Calculated properties

* Hf3CuAl3Ge2 (space group P-62m, no. 189): r2SCAN formation energy -0.52 eV per atom
* LaRh2Al10 (space group Cmcm, no. 63): r2SCAN formation energy -0.61 eV per atom